## GeSi5 (space group I-4m2), -1% biaxial strain in the (110) plane
DFT (PBEsol) results
softest optical mode frequency at q = 0 (negative if unstable): 104.3 cm^-1